Calculated properties

crystal; space group; system; functional; remark; result
an O vacancy with 2 N in place of 2 O beside it near the interface of amorphous HfO2 on amorphous In3GaZn2O8; -; 0.5 Å into the amorphous In3GaZn2O8 from interface 1; DFT-HSE06; "one site in one model; one charge is only metastable; the glass itself may hold the carrier; involves a charge at which two N have bonded as N2 or its anion; the defect moves or rebonds away from this site; this method missed its lab check"; E(+5/-2) − EV, with EV of amorphous In3GaZn2O8 2.34 eV
Si0.5Ge0.5(100)-(2×1):Cl with one Cl per dimer atom; -; "surface Cl atom (bonded to Mg of the adsorbate; 0.5 Å above the adsorbate-free surface's top heavy atom) beside reacted MgCp2 (turned into C10H10ClMg (with Cl from the slab, on Cl and Si)), θ = 0.82 nm⁻²"; HSE06 ΔSCF on r²SCAN+rVV10 geometries; "its lab check passed, but had no case like this; one random arrangement of the alloy; other products may be lower"; Cl 2p3/2 binding energy (referenced to the vacuum level of the adsorbate-free surface, calibrated to one measured line) 203.12 eV
halite-structured Al0.75Sc0.25N with a cation-site Si occupancy of 4.17% and an anion-site C occupancy of 4.17%; -; fully relaxed, single Al34Sc12Si2C2N46 SQS; r²SCAN+rVV10; not checked against measurements; unit-cell parameter a 4.175 Å
gas-phase formation of IrH2F4 and AlH2F from IrHF5 and AlH3 via ligand exchange; -; -; CCSD(T)//ωB97X-D3(BJ); "not checked against measurements; a species has a lower, rearranged form; strong spin-orbit coupling is left out"; ΔHr(T = 298 K) -353.7 kJ mol⁻¹
Fe_5 cluster on the clean GaAs(110) surface; -; most favorable stacked or standing-up configuration; r²SCAN+rVV10; the heaped form may be barely stable, or a saddle; "d_min(Fe-Fe) in the cluster 2.27 Å; d_min(As_surf) 2.40 Å; Q_Bader of the cluster 1.42 e; net spin magnetization of the cluster by Hirshfeld partitioning 15.4 μ_B; cluster/support interaction energy with the isolated cluster kept at its adsorbed geometry (positive for attraction) 6.53 eV"
RhCl(CO)2 adsorbed on Si-terminated MnP-type RhSi(011) (axes b < a < c) precovered with 7.6 I per nm²; -; lateral cell area: 1.58 nm²; rev-vdW-DF2; this method missed its lab check on clean surfaces; adsorption energy E_ads (negative = bound) -1.31 eV
w-AlN; -; (Zr_Al–Mg_Al) defect complex, charge +1, spin 1/2, about Cs symmetry, nucleus: N with 3 Al at 1.91 Å and 1 Mg at 2.18 Å, with the most spin; PBEsol on HSE06 geometries; -; "¹⁴N Fermi contact hyperfine constant 8.96 MHz; nitrogen-14 anisotropic hyperfine parameter (A∥ − a)/2 18.4 MHz; ¹⁴N NQCC 2.86 MHz; site spin magnetisation (Voronoi-cell integration) 0.394 electrons"
cubic Sc2O3; Ia-3, #206; Ti_i defect, ground-state configuration along the migration path; DFT-PBEsol; not checked against measurements; "relaxation volume in charge state +2 with the Fermi level at the valence band maximum 11.0 Å³; charge-state +2 relaxation volume, Fermi level pinned to the conduction band edge 13.0 Å³"
interstitial H near the interface of amorphous Al2O3 on ZnO(11-20); -; 0.8 Å into ZnO from interface 1, charge +1 configuration bonded to 1 O, charge -1 configuration bonded to 2 Zn; DFT-HSE06; "one site in one model; not converged with the cell's size; its depth differs with its charge; this method missed its lab check"; Hubbard U of the defect level, U_eff, with q = 0 as the middle charge state -3.76 eV
zircon-type HfSiO4; -; Y_Hf defect, spin magnetic moments of 1 and 0 μB in charge states 0 and -1, respectively; DD-r²SCAN; such values missed their lab check; "reorganization energy in charge state 0, from the optimized geometry of charge state -1 0.85 eV; Huang–Rhys factor on the q = 0 potential energy surface, starting from the q = -1 structure 23; effective phonon frequency ħΩ for charge state 0 in the 0/-1 configuration coordinate diagram 28 meV; reorganization energy in charge state -1, from the optimized geometry of charge state 0 1.76 eV; Huang–Rhys factor on the q = -1 potential energy surface, starting from the q = 0 structure 48; effective phonon frequency ħΩ for charge state -1 in the 0/-1 configuration coordinate diagram 32 meV"
OH on 1 ML fcc-site H preadsorbed on Co(0001); -; coverage 1.19 per nm², reacted: OH2 (with H from the surface, unbound); RPBE; "not checked against measurements; other products may be lower"; reactive adsorption energy from the gas (negative if exothermic) -2.72 eV
anatase TiO2 supercell of 16 formula units with 1 Zn and 2 Sb substituting for Ti; -; space group C2, fully optimized lattice, most stable atomic arrangement found; r²SCAN+rVV10; not checked against measurements; greatest distance of any O atom from its ideal site 0.16 Å
interstitial Zr in amorphous Ni50Ta50; -; largest interstitial voids as initial sites, relaxed, arithmetic mean over sites; PBEsol on r²SCAN geometries; "not checked against measurements; a learned potential made the glass"; "solution energy referenced to bulk Zr 0.62 eV; solution energy at the saddle point of the lowest-barrier hop, relative to bulk Zr 2.30 eV"
shorted FeCAP made of (001)-oriented Pca21 Hf0.5Zr0.5O2 and (111)-oriented, titanium-terminated TiN electrodes; -; 8 cation planes thick, ordered alloy, rock-salt TiN strained to fit the film, abrupt single-domain model, polarization counted from cubic fluorite, with Sc in place of all the outermost cations and 1/2 O removed for each outermost cation at its top interface; r²SCAN+rVV10; "not checked against measurements; electrons in the film probably pin an interface's barrier; such voltages were far off in lab checks, mostly with the wrong sign"; Vbi at D = 0 (top electron barrier minus bottom) 0.72 V
(CH3)3CN ligand dissociation Mo((CH3)3CN)2Cl2* → Mo((CH3)3CN)Cl2* + (CH3)3CN* on molybdenum(110) at an O precoverage of 11.4 nm⁻²; -; lateral cell area: 1.75 nm²; r²SCAN+rVV10//rev-vdW-DF2; "the same calculation in rev-vdW-DF2 missed its lab check on clean surfaces' barriers; the layer has a lower arrangement that the search missed; the layer rearranges into a higher form than its reference, and a lower one may exist; the clean surface was searched harder than the layer"; ETS(covered) − ETS(clean), both relative to the gas phase 4.06 eV
ferroelectric orthorhombic HfO2; -; (N_O–C_O) defect complex, charge 0, spin 1/2, on the O site with 4 Hf at a mean 2.18 Å and the O site with 4 Hf at a mean 2.18 Å, about C1 symmetry, nucleus: N with 1 C at 1.45 Å and 4 Hf at 2.13 to 2.53 Å, part of the defect, 1.45 Å from the atom with the most spin; r²SCAN on HSE06 geometries; the electron may be partly the host's own; site spin magnetisation (Voronoi-cell integration) 0.147 electrons
surface reaction cyclo[C(CHCH2)CHCHCHCH](ads) → cyclo[C(CHCH)CHCHCHCH](ads) + H(ads) on RuAl(110) with mixed Al/Ru termination; -; -; harmonic transition-state theory on RPBE//rev-vdW-DF2; -; "lg(k_fwd/s⁻¹) at 200 °C 11.3; lg(k_fwd/s⁻¹) at 300 °C 11.6; lg(k_fwd/s⁻¹) at 400 °C 11.9; log10 of the reverse rate coefficient in s⁻¹ per surface site at 300 °C, for unit coverages of the reacting species 8.8"
clean Pd(111) surface after uptake of 3.8 Cl atoms/nm²; -; A = 0.79 nm² per surface cell; r²SCAN+rVV10; "its electronic state is in doubt; r2SCAN+rVV10's magnetism here may be an artefact"; "avg. Bader charge of Cl(ads) (fcc hollow, bound to 3 Pd) -0.40 e; average Cl-Pd bond length for added Cl at an fcc hollow site bonded to 3 Pd 2.444 Å"
substitutional P on Si sites at the CoSi(001)/TiN(111) interface (B20 CoSi, N-terminated TiN); -; substituting for Si 3.0 Å from the interface plane, one solute atom per 1.15 nm², matched at 6:15 surface cells, rotated by 0°, TiN strained by 1.5% and -2.4%; DFT-r2SCAN; "not checked against measurements; an idealized interface, with no sites tried inside the TiN; r2SCAN probably overstates its magnetism; may not be fully relaxed; the host has moments that may be an artifact; the interface was relaxed in a higher electronic state"; E_seg vs. substitutional solute in bulk CoSi (E_seg < 0: segregation favored) -0.34 eV
glassy GeO2; -; one N2 molecule, at one cell's bottleneck, in a ring of 11 Ge and 11 O atoms, centred 1.72 Å from the nearest atom of the undisturbed glass, closest contact N to O 2.57 Å; rev-vdW-DF2 on r²SCAN+rVV10 geometries; "not checked against measurements; a learned potential made the glass; the top is approximate, as no saddle converged"; "permeation energy barrier ΔE_perm (top of the easiest pathway through the glass, with the free gas as zero) 1.52 eV; overall diffusion barrier along the optimal minimum-energy path (MEP) through the glass, referenced to the lowest-energy site 1.75 eV"
Zn on Si's site near the interface of amorphous SiO2 on amorphous InGaZnO4 (model 2); -; 1.9 Å into the amorphous SiO2 from interface 2, at a site bonded to 4 O, Fermi level at the VBM of amorphous InGaZnO4, against hcp Zn and Si; HISS; "one site in one model; includes a wider rearrangement of the stack; not converged with the cell's size; a hybrid's energy for a metal is a doubtful reference; not checked against measurements"; defect formation energy in charge state -2 12.09 eV
bare Ru(0001); -; band of the antisymmetric C-H stretch of CH3 bonded to C (2 modes per cell) at the reacting site before the step Et* → CH2=CH2* + H* (earlier: Et is adsorbed alone), 1.0 nm² cell; rev-vdW-DF2; -; mean length of the bonds involved in the stretch 1.102 Å
H3PO4-assisted aqueous hydrolysis of the Si-Si bond of Si(OH)F-Si on a cage edge, in a ten-atom silicon cluster model capped with H mimicking a (100) face; -; plus 3 explicit H2O, etchant conc. 1 M, proceeding associatively; ωB97M-V/SMD//B3LYP-D4; this method missed its lab check; "gas-phase electronic contribution to the activation free energy at 25 °C 9.1 kJ mol⁻¹; implicit-solvent correction to the activation free energy at 25 °C 17.3 kJ mol⁻¹; contribution of the zero-point energy change to the free energy of activation at 25 °C 2.1 kJ mol⁻¹; thermal contribution to the activation enthalpy (excluding zero-point energy) at 25 °C -0.7 kJ mol⁻¹; −TΔ‡S (25 °C) 56.0 kJ mol⁻¹"
wurtzite GaN; -; (N_i–Fe_Ga) defect complex, charge -1, spin 3/2, about Cs symmetry, nucleus: Ga with 4 N at 1.86 to 1.94 Å, 3.35 Å from the atom with the most spin, mean of 2 alike; PBEsol on HSE06 geometries; the isotropic part lacks core polarization; "isotropic hf interaction constant a of ⁶⁹Ga 28.7 MHz; anisotropic part (A∥ − a_iso)/2 of the ⁶⁹Ga hyperfine interaction 1.57 MHz"
an antiparallel bilayer of CdI2-type ZnBr2 on SnSe2 in AbC CbA stacking; -; sites lettered from the bottom, anions in capitals, strained to a common lattice; HSE06-D3(BJ) on r²SCAN+rVV10 geometries; "not checked against measurements; sensitive to the layer spacing, which this method didn't relax"; relative energy ΔE (reference: AbC AcB stacking) 89.54 meV per unit cell
SiC; F-43m; in biaxial tension in (100), equal strains in the plane, free along its normal; DFT-r2SCAN; not checked against measurements; "theoretical biaxial strength at the first true-stress peak 55.2 GPa; biaxial engineering strain at peak stress 28 %; σ_ideal/M_biaxial 0.119"
amorphous In-Ga-Zn-O (In:Ga:Zn = 3:1:1); -; "O atom (bonded to 1 In, 2 Ga and 1 Zn; 2.80 Å from the defect) at an O vacancy (charge 0; the missing O was bonded to 2 In, 1 Ga and 1 Zn; nearest metals Ga at 1.4 Å, In at 2.0 Å, In at 2.2 Å, Zn at 2.6 Å and Ga at 3.2 Å)"; HSE06 on r²SCAN geometries; "such values missed their lab check; a learned potential made the glass; it may ionize in a larger cell"; ¹⁷O QCC (C_Q) -4.09 MHz
Hf0.25Zr0.75O2 with the monoclinic P21/c structure, Al acceptors on 12.5% of the cation sublattice, O-site vacancies (3.12%) providing charge compensation; -; fully relaxed, single Zr21Hf7Al4O62 SQS; DFT-r2SCAN; -; "mean static dielectric constant at fixed strain 19.6; minimum principal static dielectric constant (clamped, constant strain) 16.0; intermediate principal static dielectric constant at constant strain 21.2; highest principal static relative permittivity at constant strain 21.7"
diffusion of the interstitial H along the coincidence interface of Al-terminated θ-CuAl2(001) with O-terminated α-quartz SiO2(0001); -; 3:5 surface unit cells, twist angle 15°, in-plane strain in SiO2 of 3.5% and -0.4%; DFT-r2SCAN; "this method missed its lab check; an idealized interface"; "energy barrier to migration along [010] 1.03 eV; energy barrier to migration along [-100] 1.03 eV; lowest activation energy for migration along the boundary minus that in the bulk 0.94 eV; migration barrier in the easiest direction minus the bulk's, plus the segregation energy 0.20 eV"
free-standing (111) slab of polar orthorhombic (Pca21) ZrO2 with 6 cation layers; -; polar axis c, with 1 × (OH⁻ added on the positive face and H⁺ added on the negative face), doped with 1 La for Zr and 1 interstitial H per 46 Å² cell, dopants in the middle layers; r²SCAN on r²SCAN+rVV10 geometries; not checked against measurements; dopant solution energy (H2O and hexagonal La2O3 consumed, monoclinic ZrO2 formed) 0.382 eV per La
single Sc atom on suspended h-BN monolayer containing one Stone-Wales (5-7-7-5) defect; -; -; HSE06+rVV10 on r²SCAN+rVV10 geometries; "the same calculation in r2SCAN+rVV10 missed its lab check; the highest hop lies on one face, not in the crossing"; "saddle-point energy for passing through, measured from the free-atom limit -0.60 eV; transition-state energy of through-layer migration, adatom on the pristine layer as reference -0.31 eV"
anatase TiO2 (I41/amd) with Ta on 1.56% of the Ti sites (4.6×10²⁰ cm⁻³); -; periodic array of neutral dopants, at the undoped r2SCAN lattice, no spin-orbit coupling; DFT-r2SCAN; the same calculation in HSE06 missed its lab check; "calculated band gap change of the undoped host at the same electron concentration in a jellium background 0.021 eV; m*e,opt of the undoped host at matched carrier density with jellium compensation 0.773 m0; bare plasma energy of the jellium-doped host at the same electron density 0.903 eV"